Within r2SCAN+rVV10, ordered InAs0.5P0.5 [I-42d, No. 122] is found to have a shear modulus of 31 GPa and an elastic modulus of 81 GPa.
Within r2SCAN, Cu3 Si1 [I4/mmm, No. 139] is found to have a shear modulus of 66 GPa and an elastic modulus of 176 GPa.
Within PBEsol, Ir1 Sr2 [I4/mcm, No. 140] is found to have a shear modulus of 22 GPa and an elastic modulus of 57 GPa.
Within r2SCAN, Ba1 Li2 Pt3 [P6/mmm, No. 191] is found to have a shear modulus of 42 GPa and an elastic modulus of 109 GPa.
Within r2SCAN+rVV10, In2SiSe3 [P-1] is found to have a shear modulus of 10 GPa and an elastic modulus of 25 GPa.
Within r2SCAN, ordered Sr0.5Ca0.5O2 [C2/m, No. 12] is found to have a shear modulus of 36 GPa and an elastic modulus of 93 GPa.
Hf11Al3B16 [P-3m1] was studied in r2SCAN, where its shear modulus equals 134 GPa and its elastic modulus equals 328 GPa.
Within r2SCAN+rVV10, Al2 O9 Te3 [P63/m, No. 176] is found to have a shear modulus of 26 GPa and an elastic modulus of 66 GPa.
Ag2InAlO4 [P-3m1] was studied in r2SCAN, where its shear modulus equals 39 GPa and its elastic modulus equals 107 GPa.
Na3 O12 Ru4 [P1, No. 1] was studied in r2SCAN, where its shear modulus equals 27 GPa and its elastic modulus equals 71 GPa.
Within r2SCAN, MnCo3B4 [Pm] is found to have a shear modulus of 143 GPa and an elastic modulus of 364 GPa.
Within r2SCAN, As7 O32 Sb1 Sc8 [I-42m, No. 121] is found to have a shear modulus of 73 GPa and an elastic modulus of 190 GPa.
Mn2CrAl [Fm-3m] was studied in r2SCAN, where its shear modulus equals 62 GPa and its elastic modulus equals 152 GPa.
Within r2SCAN, Pt4CuBe2 [I4/mmm] is found to have a shear modulus of 80 GPa and an elastic modulus of 215 GPa.
Within r2SCAN+rVV10, Ag1 Al1 Be1 Te4 Zn1 [I-4, No. 82] is found to have a shear modulus of 24 GPa and an elastic modulus of 62 GPa.
Within r2SCAN, Al1 Bi1 O6 Te1 [P312, No. 149] is found to have a shear modulus of 77 GPa and an elastic modulus of 199 GPa.
CsNiGe2Te6 [P312] was studied in r2SCAN+rVV10, where its shear modulus equals 10 GPa and its elastic modulus equals 26 GPa.
Ba6 Mg1 O18 Pd2 W3 [I4/mmm, No. 139] was studied in r2SCAN, where its shear modulus equals 58 GPa and its elastic modulus equals 151 GPa.
Al6 Ga11 Ni18 Zn1 [Pm, No. 6] was studied in r2SCAN, where its shear modulus equals 59 GPa and its elastic modulus equals 160 GPa.
Mn2Cr5SbO12 [P-3m1] was studied in r2SCAN+U, where its shear modulus equals 76 GPa and its elastic modulus equals 200 GPa.
ReO3-type AlF3 was studied in r2SCAN, where its shear modulus equals 84 GPa and its elastic modulus equals 210 GPa.
Cl5 O1 Te7 W1 [Pcca, No. 54] was studied in r2SCAN+rVV10, where its shear modulus equals 9 GPa and its elastic modulus equals 24 GPa.
Within r2SCAN, Au3 La1 O6 [C2/c, No. 15] is found to have a shear modulus of 39 GPa and an elastic modulus of 103 GPa.
Al1 O4 V1 [I-43d, No. 220] was studied in r2SCAN, where its shear modulus equals 12 GPa and its elastic modulus equals 34 GPa.